Simulation summary

β-Si3N4(0001) with 6.0 NH2 and 6.0 NH per nm², band of the symmetric C-H stretch of CH3 bonded to N (one mode per cell) at the reacting site after the step N-H* + SiMe2(NMe2)2 → N-SiMe(NMe2)2* + CH4, 1.5 nm² cell by GGA-PBEsol (remark: not checked against measurements; the product may have lower forms; rough, from few k-points) -> per-cell infrared absorption intensity summed over x and y in the surface plane 50 km/mol
N-vacancy defect near the interface between Al2O3 and GaN(0001), 6.2 Å into GaN from interface 2, N-polarity (000-1) face of GaN touching Al2O3, 4 bonds to Ga by HSE (remark: one site in one model) -> spin-only total magnetic moment of the supercell, charge state -1 0.00 μB, R_min(Ga-Ga) across the vacancy (charge -1) 2.63 Å
gaseous Al(OH)2, name: dihydroxoaluminium by ωB97X-D3(BJ) -> Al–O interatomic distance (central atom to ligand) 1.703 Å, θ(O–Al–O) 116 °
(100) silicon with a 2×1 dimer reconstruction and every dimer atom singly H-terminated, etch step (*Si)2(*SiH)CH + HCl(g) → (*Si)2CH2 + *SiHCl (HCl breaking the C-Si dimer bond; C in place of the reacting Si atom), cell area 1.18 nm² by r2SCAN+rVV10 -> product C-H bond length (new bond) 1.10 Å, product Si-Cl bond length (new bond) 2.08 Å
clean Si0.75Ge0.25(001)-2×1, band of the twist of SiH2 bonded to two Si (mixed with the wag of SiH2 bonded to two Si; one mode per cell) at the reacting site after the step Si2H6(g) → Si2H5* + H* (at the two atoms of one dimer (bare Si and bare Si)), 2.4 nm² surface cell by r2SCAN+rVV10 (remark: not checked against measurements; this method's intensities are noisy on Si and Ge, and weak ones by twofold or more; the product may have lower forms) -> integrated IR absorption intensity per cell, polarised along the surface normal 0.2 km/mol
reaction Al(acac)(CH3)* → Al(acac)* + CH3* on Rh(211), acac: acetylacetonate by harmonic transition-state theory on optB88-vdW//rev-vdW-DF2 (remark: the same calculation in rev-vdW-DF2 missed its lab check on barriers) -> base-10 logarithm of the forward reaction rate constant in s⁻¹ at 200 °C 12.3, base-10 logarithm of the forward reaction rate constant in s⁻¹ at 300 °C 12.5, base-10 logarithm of the forward reaction rate constant in s⁻¹ at 400 °C 12.6, log10 of the backward rate constant in site⁻¹ s⁻¹ at 300 °C and unit coverages 8.3
Ga_Mo in MoSi2(10-11) (hexagonal, Si termination, site depth 1.2 Å), gallium relaxes away from the ideal site by rev-vdW-DF2 (remark: this method missed its lab check on pure metals) -> formation energy of substitutional Ga at the Mo site relative to GaH3(g) − 3/2 H2(g) and Mo(s) 0.02 eV, seg. energy (ref. like site at depth 4.6 Å, negative favors this site) -2.33 eV
reaction Ru(tmm)(CO)3* → Ru(tmm)(CO)2* + CO* on Ru(0001) precovered with 1.9 tmm per nm², 1.59 nm² cell, tmm: trimethylenemethane by r2SCAN+rVV10//rev-vdW-DF2 (remark: the same calculation in rev-vdW-DF2 missed its lab check on clean surfaces' barriers; the clean surface's value is doubtful) -> transition-state destabilization relative to the clean surface, both energies referenced to the gas (positive = less stable) 0.01 eV
sigma-3 asymmetric tilt grain boundary (7 7 -11)/(-5 -5 13) with tilt axis [1-10] in fcc Al by r2SCAN + Landauer transport (remark: this method missed its lab check) -> resistance-area product 0.286 fΩ m², mean electron reflection probability for incidence from the (7 7 -11) grain 28.1 %, mean electron reflection probability for incidence from the (-5 -5 13) grain 29.5 %, areal Landauer conductance 1.009 ×10¹⁵ S/m²
amorphous HfF4 (a-HfF4), reaction HfBr2* + F* + SiBr4(g) → HfBr3* + SiFBr3(g) at a top Hf atom (originally bonded to 6 F), 1.39 nm² supercell by RPBE//r2SCAN+rVV10 (remark: not checked against measurements; a state may be metastable; one site of one small amorphous model) -> reaction energy of the ligand's uptake 0.17 eV
zinc-blende GaAs, silicon replacing arsenic neighboring the hydrogen interstitial (Si_As–H_i), charge 0, nearly C3v symmetry, local vibrational mode: the highest of 6, mainly a stretch of Si-H by r²SCAN -> fraction of the mode's kinetic energy localized on the defect's H atom 0.98, angular deviation from ⟨111⟩ of the motion of the hydrogen atom in the defect 0 °
amorphous Al2O3 surface with an OH density of 7.2 nm⁻², reaction O-H* + SiMe2(nOct)(NMe2) → O-SiMe2(nOct)* + HNMe2 (SiMe2(nOct)(NMe2) = (dimethylamino)dimethyl(octyl)silane), surface cell area 2.22 nm² by rev-vdW-DF2//r2SCAN+rVV10 (remark: r2SCAN+rVV10 missed its lab check on barriers; a lower path may exist; one patch of a glass that a learned potential made; the slab has a lower form) -> transition-state energy relative to the separated reactants -0.44 eV
pristine Mo(110), ordered monolayer of the amine C4H11N (R-NH2 → RNH2*, R = butyl), 4.77 molecules per square nanometre, with 1 in the computational cell by rev-vdW-DF2 (remark: this kind of calculation missed its lab check; such changes were mostly too negative) -> work function change upon coating -2.64 eV
TaC in Fm-3m, F migration by the interstitial mechanism, at rest F takes a site of C and pushes that atom out by r2SCAN + harmonic transition-state theory (remark: not checked against measurements; one saddle of the network is mostly a move of host atoms, with an assumed prefactor; most of the impurity would be trapped at vacancies, so a measured diffusivity would be lower) -> log₁₀[D(100 °C)/(m² s⁻¹)] -24.6, log₁₀[D(400 °C)/(m² s⁻¹)] -17.2, log₁₀[D(800 °C)/(m² s⁻¹)] -13.8, diffusion E_a (local Arrhenius slope, 400 °C) 1.22 eV, log10 D_0 (D_0 in m²/s, T = 400 °C) -8.1
Sb + Ir system (two neutral atoms in free space), zero of energy at infinitely separated atoms, lowest electronic state obtained by scalar-relativistic MP2 (remark: not checked against measurements) -> two-body interaction energy at 0.9 Å separation 496.1 eV, two-body interaction energy at 1 Å separation 314.2 eV
LaF3 (0001), ligand transfer F* + SiCl4 → Cl* + SiFCl3, which hands Cl to a top La atom (originally bonded to 9 F), 1.33 nm² supercell by transition-state theory on r2SCAN+rVV10 (remark: this method missed its lab check on barriers; other bonds change too) -> log10 of the reaction rate per free site (s⁻¹) from the gas at 1 Torr and 150 °C 3.4, log10 of the reaction rate per free site (s⁻¹) from the gas at 1 Torr and 250 °C 3.0, log10 of the reaction rate per free site (s⁻¹) from the gas at 1 Torr and 350 °C 2.8, log10 of the first-order rate constant in s⁻¹ for reaction of the adsorbed reactant at 150 °C 8.4, log10 of the first-order rate constant in s⁻¹ for reaction of the adsorbed reactant at 250 °C 9.3, log10 of the first-order rate constant in s⁻¹ for reaction of the adsorbed reactant at 350 °C 9.9
monoclinic HfO2 in P21/c, C on O's site next to interstitial H, on the O site with 4 Hf neighbours at a mean 2.20 Å, net spin 1 μB at charge 0 and 0 μB at charge -1, in a metastable form at charge 0 by DD-r2SCAN (remark: one charge is never the lowest (negative U); the host also self-traps holes; such values missed their lab check) -> vertical emission energy for radiative hole capture at charge state -1 2.06 eV, vertical optical ionization energy, hole to the valence band, initial charge state 0 4.24 eV
reaction Ni(CH2CHCH2)(Cp)* → Ni(CH2CHCH)(Cp)* + H* on Ni/Si-terminated NiSi(111) precovered with 2.6 Si per nm², supercell area of 1.16 nm² by harmonic transition-state theory on rev-vdW-DF2 (remark: this method missed its lab check on clean surfaces' barriers; may be too fast, as any rise to the separated fragments isn't counted) -> base-10 logarithm of the forward reaction rate constant in s⁻¹ at 200 °C 3.9, base-10 logarithm of the forward reaction rate constant in s⁻¹ at 300 °C 5.5, base-10 logarithm of the forward reaction rate constant in s⁻¹ at 400 °C 6.7, log10 γ at 300 °C, γ = reaction probability per gas-surface collision 0.0
rhombohedral zinc indium gallium oxide (ZnInGaO4) in R3m, beryllium replacing gallium (Be_Ga) by HSE (remark: the host's gap may be too narrow; not checked against measurements) -> (0/-1) thermodynamic transition level above the valence band edge 1.30 eV, (0/-1) thermodynamic transition level below the conduction band edge 1.74 eV
the reaction Ir(MeCp)(chd)* → Ir(chd)* + (MeCp)* on Ir(111) precovered with 3.7 NH per nm², 1.61 nm² cell, chd: 1,3-cyclohexadiene by harmonic transition-state theory on rev-vdW-DF2 (remark: this method missed its lab check on clean surfaces' barriers; the search may have missed a lower arrangement of the layer; DFT didn't follow the whole path; may be too fast, as any rise to the separated fragments isn't counted) -> base-10 logarithm of the forward reaction rate constant in s⁻¹ at 200 °C 2.5, base-10 logarithm of the forward reaction rate constant in s⁻¹ at 300 °C 4.3, base-10 logarithm of the forward reaction rate constant in s⁻¹ at 400 °C 5.6
electron-induced dipolar dissociation of gaseous SbClBr2 into Br⁻ and SbClBr⁺ by B2GP-PLYP-D3(BJ)//ωB97X-D3(BJ) (remark: not checked against measurements) -> thermodynamic energy threshold E_thr at 0 K 7.69 eV
an O vacancy with added N near the interface of amorphous Al2O3 on amorphous In3GaZn2O8, 6.7 Å into the amorphous In3GaZn2O8 from interface 2 by HISS (remark: one site in one model; the defect moves or rebonds away from this site; a lower structure may be missing; includes a wider rearrangement of the stack; an unsure charge correction; not checked against measurements) -> binding energy of N relative to a free N atom (positive if bound), Fermi level at the VBM of amorphous In3GaZn2O8 5.18 eV, energy released on binding a free N atom, with the Fermi level at mid-gap of amorphous In3GaZn2O8 2.00 eV
cubic BAs in F-43m, glide on (111) with slip vector 1/6[11-2], glide set, free-electron concentration of 2×10²⁰ cm⁻³ by r²SCAN -> modulus of the Burgers vector for this slip 1.953 Å
surface reaction AlClI_ads → AlI_ads + Cl_ads on IrAl(110), Al/Ir termination by rev-vdW-DF2 (remark: this method puts whole depositions too far uphill) -> ΔE_r (each adsorbed species calculated separately) 0.31 eV
clean MgO(100) surface, etch step Br2(g) → Br (on 1 Mg) + Br (on 1 O) (Br2 breaking its Br-Br bond), cell area 1.41 nm² by r2SCAN+rVV10 -> TS bond distance of the Br–Br bond cleaved in the reaction 3.69 Å
splitting of a free SiF2ClI molecule into neutral SiFClI and F fragments by PBE0-D3(BJ)//ωB97X-D3(BJ) (remark: not checked against measurements) -> ΔE_diss(0 K) 6.32 eV
hexagonal lithium nickel phosphide (Li2Ni12P7) in P-6, r2SCAN-optimized geometry by GGA-PBEsol -> Sharvin conductance per unit area through the (0001) plane 0.544 ×10¹⁵ S/m², Sharvin conductance per unit area through the (10-10) plane 0.333 ×10¹⁵ S/m², Sharvin conductance per unit area through the (11-20) plane 0.333 ×10¹⁵ S/m², Sharvin conductance per unit area through the (10-11) plane 0.508 ×10¹⁵ S/m²
CHCHC(O)CHCCHC adsorbed on Ni(111) by rev-vdW-DF2 (remark: this method missed its lab check) -> formation energy relative to CH4(g), H2O(g) and H2(g) 8.39 eV
V_O in a-In-Ga-Zn-O (In:Ga:Zn = 3:1:1), S7 (168-atom structural model) by HISS + transition-state theory with r2SCAN prefactors (remark: a learned potential made the glass; not checked against measurements; corrected for the glass's own relaxation) -> log10 of the defect diffusion coefficient in cm²/s at 300 °C, with the Fermi level at the CBM and trapping at charge 0 -10.9
alpha-cristobalite SiO2 (101) surface, single silanol coverage 4.9 /nm², reaction O-H* + AlMe3 → O-AlMe2* + CH4 (first ligand exchange), 1.63 nm² supercell by HSE06-D3(BJ)//r2SCAN+rVV10 (remark: not checked against measurements) -> adsorption energy of the reactant before it reacts (negative values mean binding) -1.11 eV, reaction energy from separated reactants to separated products -2.40 eV, ΔE_rxn from the separated reactants to the separated products, at the most favourable site found -2.65 eV, energy of the adsorbed products relative to the separated reactants, before desorption -2.58 eV, product desorption energy 0.18 eV
Al-doped Ge (Fd-3m, 3.4×10²⁰ cm⁻³, 0.781 at.% substitutional Al), regularly spaced neutral dopants, constrained to the pristine r2SCAN cell, no SO coupling, CBM assigned to the L point by TASK on r2SCAN geometries (remark: not checked against measurements; the band edge that is followed isn't the host's outermost in this method) -> calculated undoped host band gap 0.785 eV
diffusion of Ge along the Σ9 (221)[1-10] symmetric tilt grain boundary of fcc Au by RPBE (remark: the same calculation in r2SCAN missed its lab check) -> excess energy of Ge on a substitutional site over the most favorable Ge configuration there 0.00 eV, excess energy of the Ge_Au–V_Au defect complex over the most favorable Ge state there 0.18 eV, ΔE of the Ge interstitial or interstitialcy vs. the most stable Ge configuration there 0.20 eV